* FeCo (space group Imma), (0 0 1) surface, 11.9 Å thick: DFT (PBEsol) work function 5.0 eV
* Ni3In2Bi2 (space group C2/m), (001) surface, 5.2 Å film: DFT (PBE) work function 4.1 eV
* NbScC2 (space group R-3m), (11-20) surface, 9.6 Å thick: DFT (r2SCAN) work function 3.4 eV
* SnO2, In substituting for Sn in a sheet, 14.3% In: PBE+D3(BJ) work function 8.4 eV